At the DFT-PBEsol level, monoclinic lutetium copper tin sulfide LuCuSnS3 (No. 11) shows a lowest zone-center optical phonon frequency (negative if imaginary) of 35.72 cm-1, an average ε∞ of 10.77 and a mean long-wavelength refractive index of 3.282.
At the HISS level, Ti2CSi MAX phase (+0.5% biaxial strain parallel to (0001)) shows a lowest zone-center optical phonon frequency (negative if imaginary) of 127.2 cm-1.
According to PET-OMat-S (machine-learned potential), hexagonal Nb4TaCN4 (No. 187) has a lowest zone-center optical phonon frequency (negative if imaginary) of 90.84 cm-1.
According to DFT-HSE06, ZrMn2O6 (P-31m) (remark: not the ground state) has a lowest zone-center optical phonon frequency (negative if imaginary) of 200.4 cm-1.
At the DFT-r2SCAN level, monoclinic indium copper gallium oxide In2CuGa3O6 (No. 12) (-1.5% biaxial strain parallel to (001)) shows a lowest zone-center optical phonon frequency (negative if imaginary) of 49.56 cm-1.
At the DFT-PBEsol level, Ba2PdCu (Amm2) shows a lowest zone-center optical phonon frequency (negative if imaginary) of 69.04 cm-1, an e-ph coupling constant of 0.341 and an electron MFP at 300 K of 6.350 nm.
According to DFT-r2SCAN, CrSnO4 (P213) (on the lattice of WSnO4) has a lowest zone-center optical phonon frequency (negative if imaginary) of 41.81 cm-1.
According to DFT-HSE06, triclinic Cd5HgS4Te2 (No. 1) has a lowest zone-center optical phonon frequency (negative if imaginary) of 33.69 cm-1.
According to DFT-PBEsol, cubic Ti-V-Ru compound TiV2Ru (No. 216) (under 6 GPa) has a lowest zone-center optical phonon frequency (negative if imaginary) of 232.9 cm-1.
According to DFT-HSE06, Ca2AuAs (Fm-3m) has a lowest zone-center optical phonon frequency (negative if imaginary) of 63.14 cm-1.
According to DFT-PBEsol, tetragonal scandium orthotantalate (ScTaO4) (No. 109) has a lowest zone-center optical phonon frequency (negative if imaginary) of 91.53 cm-1, an average ε∞ of 5.270, a mean long-wavelength refractive index of 2.296 and a birefringence (ne − no) of 0.085.
At the DFT-r2SCAN level, RbAgO2 (Pmmm) (on the lattice of KAgO2) shows a lowest zone-center optical phonon frequency (negative if imaginary) of 103.2 cm-1.
According to PET-OMat-S (machine-learned potential), hexagonal Hf-Zr-Ni-Al compound HfZrNi4Al2 (No. 187) has a lowest zone-center optical phonon frequency (negative if imaginary) of 111.8 cm-1.
At the DFT-r2SCAN level, rhombohedral ordered Sr0.25Ca0.75S (No. 166) shows a lowest zone-center optical phonon frequency (negative if imaginary) of 87.13 cm-1, an average ε∞ of 4.514, a mean long-wavelength refractive index of 2.125 and a birefringence (ne − no) of 0.001.
At the DFT-PBEsol level, orthorhombic Re-Pd compound RePd2 (No. 63) (in the unit cell of ReNi2) shows a lowest zone-center optical phonon frequency (negative if imaginary) of 159.5 cm-1.
According to PET-OMAD-S (machine-learned potential), cubic Ta-Ag-In compound TaAg2In (No. 216) has a lowest zone-center optical phonon frequency (negative if imaginary) of 102.9 cm-1.